First-principles data

| compound | case | method | remark | result |
|---|---|---|---|---|
| m-HfO$_{2}$ | fluorine–carbon complex (F$_{\mathrm{i}}$–C$_{\mathrm{O}}$), charge 0, spin 1/2, on the O site with 3 Hf at a mean 2.08 Å, about C1 symmetry, nucleus: C with 1 O at 1.44 Å and 3 Hf at 2.21 to 2.53 Å, part of the defect and with the most spin | PBEsol on HSE06 geometries | a lower, rearranged state exists | ¹³C isotropic hyperfine parameter a$_{iso}$ 51.3 MHz; b(¹³C) (where A∥ = a + 2b) 57.1 MHz; Voronoi spin population of the atom 0.621 electrons |
| α-Si$_{3}$N$_{4}$ | tantalum dopant on a silicon site (Ta$_{\mathrm{Si}}$), Wyckoff position 6c, coordinated by 4 N at an average distance of 1.74 Å | DD-RSH-CAM | spin-orbit coupling matters here, and is left out; less sure for a partly filled d or f shell; the carriers may be the host's own; a charge may not be stable; this method missed its lab check | (3-/4-) thermodynamic transition level above the valence band edge 6.58 eV; (3-/4-) thermodynamic transition level below the conduction band edge 0.67 eV |